At the RPBE ΔSCF on r2SCAN+rVV10 geometries level, a C atom (in a molecule with no bond to the surface; bonded to 2 H, C and Si) of intact adsorbed Si(nPr)Cl3 on pristine Cu(111) (coverage 1.14 per nm²) (remark: its lab check passed, but had no case like this; at best metastable, as a reacted form is lower) shows a C 1s core-level binding energy (CLBE, Fermi-level reference, aligned to one measured peak) of 284.62 eV.
At the DFT-PBEsol level, Ruddlesden-Popper Sr5Ti4O13 with 2 La for Sr and 2 Na for Sr in 2 formula units (lowest arrangement found, stress-free, space group Cc, the ideal Ruddlesden-Popper cell's axes a ≤ b) (remark: not checked against measurements; its symmetry isn't settled) shows a cell parameter a of 3.862 Å, a b of 3.862 Å, a length of lattice vector c of 35.932 Å, a unit-cell volume per formula unit (V/Z) of 267.90 Å³, a mean angle subtended at a shared anion by adjacent octahedral cations of 166.8 ° and a maximum lattice angle deviation from 90° of 0.1 °.
According to harmonic transition-state theory on RPBE//rev-vdW-DF2, OC(O)CHC(O)O* → OC(O)CC(O)O* + H* on Pt(111) has a 200 °C forward rate constant, log10(k/s⁻¹) of 7.9, a 300 °C forward rate constant, log10(k/s⁻¹) of 8.9, a 400 °C forward rate constant, log10(k/s⁻¹) of 9.6 and a common logarithm of the rate constant of the back reaction in s⁻¹ per site, at 300 °C and unit coverages of 6.8.
At the RPBE//rev-vdW-DF2 level, O loss from MoO2(acac)2* to give MoO(acac)2*, with O left adsorbed, on Mo(110) already covered by 14.3 adsorbed Zn per nm² (1.75 nm² cell, acac: acetylacetonate) shows an E_TS − E(gas-phase reactant) of 2.26 eV.
At the r2SCAN on HSE06 geometries level, Nb on Zr's site next to Sr on Zr's site in monoclinic ZrO2 (P21/c) (charge 0, spin 1/2, about C1 symmetry, nucleus: Zr with 7 O at 1.98 to 2.49 Å, 2.1 Å from the atom with the most spin) (remark: this charge is never the stable one; the isotropic part lacks core polarization; in a test radical the isotropic part was over 25% off the all-electron value) shows a Zr-91 spin-dipolar hyperfine constant A_dip (A∥ = A_iso + 2A_dip) of -1.00 MHz.
According to DD-PBE0, interstitial H in amorphous InGaZnO4 of low density (5.24 g/cm³) (168-atom sample no. 1, Fermi level at the conduction band minimum, against ½H2) (remark: a learned potential made the glass; not checked against measurements) has a formation energy at the most stable site in charge state +1 of -0.26 eV.
According to DFT (r2SCAN), a free-standing 0.5 nm thick (0001) film of Cu2Al3 (P-3m1) (5 atomic layers, both faces Al-terminated and cut 0.95 Å above the next Cu layer, 300 K, current along [1-100]) (remark: not checked against measurements) has a ballistic conductance per unit width of 7.41 G₀/nm, a ballistic conductance per unit cross-sectional area of 1.15 ×10¹⁵ S/m², a Sharvin conductance per unit area relative to the bulk value of 2.06 and an electrical conductivity normalized to the bulk value for the same constant relaxation time of 2.08.
At the DD-RSH-CAM level, a N-on-S substitution (NS) in ordered ZnSe0.25S0.75 (P-43m) (an ordered alloy) shows a closest nitrogen–zinc distance, charge state 0 of 2.03 Å, an off-center displacement of N (charge state 0) of 0.06 Å, a closest nitrogen–zinc distance, charge state -1 of 1.95 Å and an off-center displacement of N (charge state -1) of 0.00 Å.
At the HSE06 ΔSCF on r2SCAN geometries level, a Ga atom (with a share of the trapped electrons; neighbours O at 1.90, 1.90, 2.02 and 2.18 Å; nearest metal In at 2.65 Å; 1.71 Å from the defect) at an O vacancy with one H 3.3 Å away (charge -1; as H on metal; the missing O was bonded to 1 In and 2 Ga; the metals nearest to the vacant site are In at 1.5 Å, Ga at 1.7 Å, Ga at 2.7 Å, Ga at 3.5 Å and In at 3.7 Å) in In-Ga-O in the amorphous phase (In:Ga at. ratio 1:1) (remark: not checked against measurements; a learned potential made the glass; metals trap two of the electrons, and in HSE06 such forms are almost never as stable as charge +1; without the cell's charged background, about 0.2 eV higher per unit of positive charge) shows a Ga 2p binding energy relative to the average for gallium in the defect-free film of -0.35 eV.
According to binary-encounter-Bethe (BEB) theory on Hartree-Fock orbitals with an ωB97M-V threshold, gaseous ZnMe(dmae) (name: (2-dimethylaminoethoxo)(methyl)zinc) (remark: not checked against measurements) has a total electron-impact ionization cross section at 10 eV of 0.165 Å².
According to HSE06 (partly with r2SCAN force constants) + T-matrix, a Rh-on-Mg substitution (RhMg) in rock-salt magnesium monoxide (charge +1) (remark: not checked against measurements; the defect's scattering is probably a little low; a charged defect's resonance can depend on the cell's size) has a lowest resonance frequency of phonon scattering from scattering phase shifts, sharp and broad resonances alike of 14 THz.
At the LAK with a full core hole on r2SCAN geometries level, an O atom (neighbours Zn at 1.89 Å (which has 4 O), Ga at 1.92 Å (4 O), Ga at 1.95 Å (4 O), Zn at 2.09 Å (4 O)) in a-InGaZnO (In:Ga:Zn = 1:1:2) (defect-free, quenched sample 6, 1 eV broadening, energy scale calibrated to ZnO's measured peak) (remark: not checked against measurements; a learned potential made the glass) shows a σ_abs at the only O K-edge peak of 1.20 Mb.